DFT results

According to r2SCAN, tetragonal Ba₁₁In₆O₃ (space group I4/mcm) has a total magnetic moment per atom of 0.00 μB/atom. At the r²SCAN+rVV10 level, cubic BaPd₃S₄ (space group Pm3̄n) shows a total magnetic moment per atom of 0.00 μB/atom. At the r²SCAN+rVV10 level, tetragonal Ga₃GeAs₄ (space group I4̄2m) shows a total magnetic moment per atom of 0.00 μB/atom. According to r²SCAN+rVV10, LiNi2Cu3 (space group P4mm) (remark: the magnetic order is undecided) has a total magnetic moment per atom of 0.19 μB/atom. According to r²SCAN+U, rhombohedral NiGeO₃ (space group R3̄) has a total magnetic moment per atom of 0.00 μB/atom. According to r2SCAN, orthorhombic Ti₆ZnGa (space group Pmm2) has a total magnetic moment per atom of 0.00 μB/atom. At the r2SCAN level, rhombohedral Cs₄ZnP₂ (space group R3̄m) shows a total magnetic moment per atom of 0.00 μB/atom. At the r2SCAN level, monoclinic AgHgS (space group C2/m) shows a total magnetic moment per atom of 0.00 μB/atom. At the r2SCAN level, cubic Ru₂BeSi (space group Fm3̄m) shows a total magnetic moment per atom of 0.00 μB/atom. At the r2SCAN level, orthorhombic MgHf₂O₅ (space group Cmcm) shows a total magnetic moment per atom of 0.00 μB/atom. At the r²SCAN+rVV10 level, ZnMnS2 (space group P3m1) shows a total magnetic moment per atom of 0.00 μB/atom. According to r2SCAN, orthorhombic TaNbW₂ (space group Immm) has a total magnetic moment per atom of 0.00 μB/atom. At the r2SCAN level, BiCo2O6 (space group P-31m) (remark: the magnetic order is undecided) shows a total magnetic moment per atom of 0.15 μB/atom. According to r2SCAN, TiNbC (space group Imma) has a total magnetic moment per atom of 0.00 μB/atom. At the r2SCAN level, hexagonal Sc₆GaSi₂ (space group P6̄2m) shows a total magnetic moment per atom of 0.56 μB/atom. At the HSE06 level, monoclinic CaYBiSe₄ (space group P2/m) shows a total magnetic moment per atom of 0.00 μB/atom.